Task: estimate the LAK on r²SCAN geometries result for an O atom (bonded to 1 In, 1 Ga and 2 Zn; 3.07 Å from the defect) at interstitial H (charge -1; as H on metal; nearest metals In at 1.7 Å, Ga at 2.6 Å, In at 2.7 Å, Ga at 2.8 Å and Zn at 2.8 Å) in non-crystalline In–Ga–Zn oxide with [In]:[Ga]:[Zn] = 1:4:1 (remark: such values missed their lab check; a learned potential made the glass; usually not the lowest form at this charge).
Answer: ¹⁷O C_Q 3.33 MHz

Q: What does DFT (PBEsol) give for sphalerite-type Al0.67Sc0.33N with Ca and Si occupying 8.33% and 8.33% of the cation sublattice, respectively (fully relaxed Al24Sc16Si4Ca4N48 supercell, one special quasi-random structure) (remark: not checked against measurements)?
A: The relative energy (wurtzite phase = 0) is 84.6 meV per formula unit.

Q: What does r²SCAN on HSE06 geometries give for As-site Sn in gallium arsenide GaAs (charge 0, spin 1/2, about C1 symmetry, nucleus: As with 4 Ga at 2.45 to 2.48 Å, 3.98 Å from the atom with the most spin) (remark: probably depends on the cell's size; sensitive to the k-mesh; the isotropic part lacks core polarization; in a test radical the isotropic part was over 25% off the all-electron value)?
A: The ⁷⁵As isotropic hyperfine coupling constant a_iso is 24.4 MHz and the axial component T of the As-75 hyperfine tensor (A∥ = a_iso + 2T) is 19.7 MHz.

Task: estimate the RPBE ΔSCF on r²SCAN+rVV10 geometries result for a surface Mo atom (bonded to 10 Mo, and to B of the adsorbate; level with the adsorbate-free surface's top heavy atom) beside the adsorbed product of the step B2H6 → H* + B2H5* (B2H6 dissociates at its B-H bond) on clean Mo(110) (at a coverage of 0.89/nm²) (remark: its lab check passed, but had no case like this; the product may have lower forms).
Answer: Mo 3d5/2 BE (vs. EF, one-point calibration to experiment) 227.65 eV and Mo 3d5/2 CLS relative to the substrate component -0.24 eV

Task: estimate the HSE06 hybrid DFT result for Zr-site Co in lead zirconium titanium oxide Pb2ZrTiO6 (R3m, #160) (remark: less sure for a partly filled d or f shell; a charge may not be stable; the host's gap is unsure; this method missed its lab check).
Answer: ε(−2/−3) − Ev 3.75 eV and Ec − ε(−2/−3) 0.16 eV

Q: What does r²SCAN-D4/SMD//B3LYP-D4 with no outer waters and a literature proton hydration energy give for the loss of H⁺ and H2O from [Sc(HSO4)(H2O)6]²⁺ to give [Sc(SO4)(H2O)5]⁺ in aqueous solution (ligand, in any protonation state: sulfate) (remark: the same calculation in ωB97M-V/SMD missed its lab check; the method's mean absolute error on like measurements is 4.0 log units)?
A: The acid ionization constant (pK_a) at 25 °C is -9.4.

Q: What does DD-r²SCAN give for As on C's site next to a vacancy of C in C (Fd-3m) (net spin 1 μB at charge 0 and 0 μB at charge -1) (remark: such values missed their lab check)?
A: The classical (Franck-Condon) emission energy for radiative electron capture at charge 0 is 4.04 eV, the vertical excitation energy from the defect level to the CBM, initial charge state -1 is 4.22 eV, the vertical emission energy for radiative hole capture at charge state -1 is 1.37 eV and the E_opt (vertical), hole photoionization to the valence band from charge 0 is 1.55 eV.

Task: estimate the DD-PBE0 on HSE06 geometries result for interstitial Ag in wurtzite GaN (P63mc) (charge +2, spin 1/2, about Cs symmetry, nucleus: Ga with 4 N at 1.90 to 1.95 Å, 1.9 Å from the atom with the most spin) (remark: the isotropic part lacks core polarization).
Answer: isotropic hyperfine parameter a(⁶⁹Ga) -77.0 MHz and ⁶⁹Ga anisotropic hyperfine parameter b (A∥ = a + 2b) -0.74 MHz

Task: estimate the r²SCAN+rVV10 on rescaled r²SCAN geometries result for Br migration by the interstitial mechanism in TiAl3 (I4/mmm) (at rest Br takes a site of Al and pushes that atom out) (remark: not checked against measurements).
Answer: activation barrier for 3D migration neglecting zero-point vibrational energy 1.39 eV and migration energy Em for three-dimensional diffusion including r2SCAN ZPE 1.39 eV

Q: What does PBEsol ΔSCF on HSE06 geometries give for a Si atom (bonded to 1 O at 1.62 Å and 3 N at 1.73 to 1.79 Å; bonded to the added O; 3.1 Å into the amorphous Si3N4 from the interface) at interstitial O (charge 0; 2.9 Å into the amorphous Si3N4 from the interface) in a stack of SiO2 on the Si3N4 substrate (remark: atoms' shifts narrowly missed their lab check; one small model of the interface; atoms move off their sites; the frozen core made Si's shifts 12% too large in test molecules)?
A: The Si 2p core-level shift relative to the same atom in the defect-free structure is 0.31 eV, the initial-state Si 2p binding energy shift relative to the same atom in the defect-free structure is 0.19 eV and the final-state term of ΔEB(Si 2p) relative to the same atom in the defect-free model is 0.12 eV.

Q: What does r2SCAN meta-GGA give for As-site Sn in indium arsenide InAs (q = +1, 2 unpaired spins) (remark: rough, as its electronic state depends on the k-points; the host's gap nearly or wholly closes in this functional; sensitive to a small gap between the defect's levels)?
A: The minimum principal value of the onsite force-constant tensor Φii of the tin atom is 6.2 eV/Å², the on-site IFC of Sn (intermediate axis) is 6.2 eV/Å² and the on-site spring constant k_max of tin in the direction of greatest stiffness is 9.3 eV/Å².

Q: What does ωB97M-V//r²SCAN+rVV10 give for the reaction SiH2Cl* + H* → SiH2* + HCl(g) (elimination from an adsorbed fragment; the group's Cl leaves with the other site's H, and its Si atom bonds to that site) at an atom of a step's edge and a top atom bonded to it (Si-SiH2Cl and C-H) on H-covered 4H-SiC(000-1) with bilayer steps, apart from the reacting sites (lateral cell area of 2.62 nm²) (remark: not checked against measurements)?
A: The forward activation energy is 3.01 eV, the activation energy of the reverse reaction starting from the adsorbed products is 0.20 eV and the overall energy barrier including desorption (largest rise from any state to a later one) is 3.08 eV.

Task: estimate the HSE06-D3(BJ)//r²SCAN+rVV10 with a CCSD(T) cluster correction result for the etch step (*O)3SiF + HF(g) + H2O(g) → (*O)2SiF2 + *OH + H2O(g) (HF breaking the Si-O back bond, with H2O as the proton's relay; once the site has reacted with 1 HF) on bare α-quartz SiO2(0001) closed by siloxane bridges (1.44 nm² slab model) (remark: not checked against measurements; a better way to the gas may need less).
Answer: energy required to desorb the volatile reaction product 0.44 eV

Q: What does rev-vdW-DF2 give for the surface reaction Al(CH3CH(CH2)CH3)Cl2(ads) → AlCl2(ads) + CH3CH(CH2)CH3(ads) on RuAl(110), Al/Ru-terminated?
A: The Al–C distance in the transition state, breaking bond is 2.33 Å, the abs(ν_imag) at the TS, rigid slab is 103 1/cm, the net Bader charge on the adsorbate in the activated complex is 0.08 e and the ZPE difference between transition state and initial state is -0.01 eV.

Task: estimate the G0W0@r²SCAN + r²SCAN relaxation energies result for Al-site C in ordered Ga0.25Al0.75P (P-43m, #215) (ordered phase of the alloy) (remark: a charge may not be stable; not converged with the cell's size; not checked against measurements).
Answer: ε(+1/0) − Ev 1.86 eV and ε(0/−1) − Ev 1.97 eV

Q: What does PBEsol (partly with r²SCAN force constants) + T-matrix and Boltzmann transport give for a substitutional Te impurity in Si (neutral, defect concentration 1 × 10²⁰ cm⁻³) (remark: the same calculation in r2SCAN missed its lab check; rough, as its electronic state depends on the k-points; sensitive to a small gap between the defect's levels)?
A: The average phonon-defect scattering rate at 1 THz is 1.1 ns⁻¹, the average phonon-defect scattering rate at 1.5 THz is 14 ns⁻¹, the average phonon-defect scattering rate at 2 THz is 460 ns⁻¹, the average phonon-defect scattering rate at 3 THz is 99 ns⁻¹, the average phonon-defect scattering rate at 4 THz is 100 ns⁻¹ and the average phonon-defect scattering rate at 6 THz is 130 ns⁻¹.

Q: What does r2SCAN meta-GGA give for a Ga atom (with a share of the trapped electrons; neighbours O at 1.91, 1.95 and 1.97 Å; nearest metal Ga at 2.50 Å; 1.67 Å from the defect) at an O vacancy holding one H (charge -1; as H on metal; the missing O was bonded to 3 Ga; nearest metals Ga at 1.7 Å, Ga at 1.9 Å, Ga at 2.1 Å, Ga at 3.1 Å and Ga at 3.3 Å) in Ga2O3 in the amorphous state (remark: such values missed their lab check; a learned potential made the glass; metals trap two of the electrons; includes a lasting rearrangement of the glass)?
A: The ⁷¹Ga quadrupole coupling C_Q (eQV_zz/h) is -26.8 MHz and the EFG asymmetry parameter η is 0.56.

Task: estimate the HSE06 hybrid DFT result for a pair made of Hf-site La and an O vacancy in m-HfO2 (global-minimum configuration found for each charge state) (remark: the supercell may bias an open shell's anisotropy; not checked against measurements).
Answer: defect level E(+1/0) − Ev, hydrostatic strain with ΔV/V₀ = -1.5% 3.954 eV, defect level E(+1/0) − Ev, hydrostatic strain with ΔV/V₀ = +1.5% 3.968 eV, ε(+1/0) − E_VBM at -2% biaxial (001) strain 4.038 eV, ε(+1/0) − E_VBM at +2% biaxial (001) strain 3.935 eV, (+1/0) charge transition level above the VBM at -1% strain under uniaxial stress along [100] 3.992 eV and (+1/0) charge transition level above the VBM at +1% strain under uniaxial stress along [100] 3.916 eV

Task: estimate the HSE06 (partly with r²SCAN force constants) + T-matrix result for In-site As in indium phosphide InP (net charge +2 e) (remark: not checked against measurements; the defect's scattering is probably a little low; a charged defect's resonance can depend on the cell's size).
Answer: ν_res, lowest resonant scattering frequency of phonons, sharp or broad, from phase shifts 3.0 THz

Task: estimate the DD-r²SCAN result for Ti-site Ir in tetragonal TiSrO3 (spin state with total moment 2 μB for defect charge +1 and 1 μB for defect charge 0) (remark: depends on the cell's size; may include a distortion of the host itself).
Answer: ε(+1/0) − Ev 1.85 eV and Ec − ε(+1/0) 1.90 eV

Task: estimate the PBE0-D3(BJ)//ωB97X-D3(BJ) result for the gas-phase oxidative addition Ir(EtCp) + SiHCl3 → IrH(SiCl3)(EtCp) (remark: the same calculation in ωB97M-V missed its lab check on transition metals' reaction enthalpies; strong spin-orbit coupling is left out; an atom bridges the metal and another atom in the product).
Answer: ΔH_rxn at 298 K -367.1 kJ mol⁻¹

Task: estimate the binary-encounter-Bethe (BEB) theory on Hartree-Fock orbitals with an ωB97M-V threshold result for gaseous NiO(OH) (name: hydroxooxonickel) (remark: not checked against measurements; its ionization threshold is unsure).
Answer: total ionisation cross section σ_ion for 12 eV electrons 0.0398 Å², total ionisation cross section σ_ion for 15 eV electrons 0.379 Å² and total ionisation cross section σ_ion for 20 eV electrons 1.35 Å²

Q: What does r²SCAN+rVV10 give for the reaction Ge-Se + NH3 → Ge-NH2 + H-Se of one molecule with one Ge-Se bond in GeSe in the amorphous state (final state, r(Ge–Se) = 2.51 Å before reaction, one bond chosen for a low product energy, attacked GeSe_3, leaving SeGe_2, angle to the bond 101°) (remark: a learned potential made the glass; other bonds change too; the attacked bond doesn't fully break)?
A: The Ge–Se distance for the scissile bond (attacked to departing atom) is 2.86 Å, the Ge···N separation of the attacked centre and the guest molecule's N is 2.14 Å, the distance of the transferred hydrogen atom from the molecule's nitrogen atom is 4.11 Å and the separation between the departing selenium and the hydrogen being transferred is 1.47 Å.

Q: What does B2GP-PLYP-D3(BJ)//ωB97X-D3(BJ) give for gaseous MoCl3(NCMe)2 (name: bis(acetonitrile)trichloromolybdenum) (remark: not checked against measurements; a ground state's spin is unsure; the ion may have a lower form)?
A: The AEA (anion consists of loosely bound fragments) is 1.63 eV.

Task: estimate the HSE06 hybrid DFT result for nitrogen replacing a dangling-bond silicon atom back-bonded to three silicon atoms close to the Si(001)–Si2N2O interface (1.0 angstroms inside the silicon from interface 2) (remark: one site in one model; one charge is only metastable; this method missed its lab check).
Answer: Fermi energy relative to the Si VBM at which charge states 0 and -1 are equally stable 1.23 eV and Fermi energy relative to the Si VBM at which charge states -1 and -2 are equally stable 1.48 eV

Task: estimate the rev-vdW-DF2 result for CH3CHOH adsorbed on Ru(0001) precovered with 1.9 (MeCp) per nm² (1.59 nm² cell).
Answer: Bader net charge Q_ads -0.31 e, ΔΦ (after minus before adsorption) -0.15 eV and harmonic ν_max of the adsorbate 3420 1/cm

Q: What does G0W0@ωB97X-D3(BJ)//ωB97X-D3(BJ) give for gaseous CClBr2I (name: dibromochloroiodomethane) (remark: not checked against measurements)?
A: The binding energy of occupied level 10, counted from the highest, with levels of like energy grouped is 22.5 eV, the binding energy of occupied level 11, counted from the highest, with levels of like energy grouped is 24.9 eV, the binding energy of occupied level 12, counted from the highest, with levels of like energy grouped is 25.4 eV and the binding energy of occupied level 13, counted from the highest, with levels of like energy grouped is 28.1 eV.

Q: What does r²SCAN+rVV10 give for polar orthorhombic (Pca21) HfO2 with Al on 6.25% of the cation sites and H on 3.12% of the anion sites (stress-free, one quasi-random Hf30Al2O62H2 cell) (remark: not checked against measurements)?
A: The a-axis lattice parameter is 5.231 Å, the unit-cell edge b is 4.990 Å and the lattice constant c is 5.006 Å.

Q: What does r²SCAN+rVV10 give for the reaction O-H* + Zn(acac)2 → O-Zn(acac)* + Hacac (first ligand exchange) on hydroxylated wurtzite ZnO(0001) with 5.6 bridging OH/nm² (lateral cell area of 1.08 nm²) (remark: crowded by its periodic images; the polar slab has an unscreened field)?
A: The change in activation energy on including ZPE, with the adsorbed state as the initial state is -0.01 eV and the ZPE contribution to the saddle-point energy relative to the separated reactants is 0.03 eV.

Q: What does PBEsol ΔSCF on r²SCAN+rVV10 geometries give for an O atom (bonded to H and P; donating an H bond to O; O-P 1.53 Å) of intact adsorbed BuPO3H2 on TiO2(001) (anatase, hydroxylated, terminal OH at 4.7 nm⁻²) (at a coverage of 0.78/nm²) (remark: not checked against measurements; the real surface's full reconstruction is left out)?
A: The core-level O 1s binding-energy shift (relative to O bonded to H and P in gaseous BuPO3H2) is -1.61 eV.

Q: What does HSE06 hybrid DFT give for Al-site Rh in ordered In0.25Al0.75P (P-43m, #215) (ordered phase of the alloy)?
A: The minimum Rh–P interatomic distance in charge state +2 is 2.27 Å, the displacement of Rh from the lattice site in charge state +2 is 0.01 Å, the minimum Rh–P interatomic distance in charge state +1 is 2.30 Å, the displacement of Rh from the lattice site in charge state +1 is 0.02 Å, the minimum Rh–P interatomic distance in charge state 0 is 2.31 Å and the displacement of Rh from the lattice site in charge state 0 is 0.10 Å.

Task: estimate the PBEsol on r²SCAN geometries result for an extra Ni atom in amorphous Ta3N5 (mean over cells' lowest sites) (remark: not checked against measurements; a learned potential made the glass; charge or spin leaves the guest in some cells; an electronic state is unsure).
Answer: ε(+1/0) − Ev 0.81 eV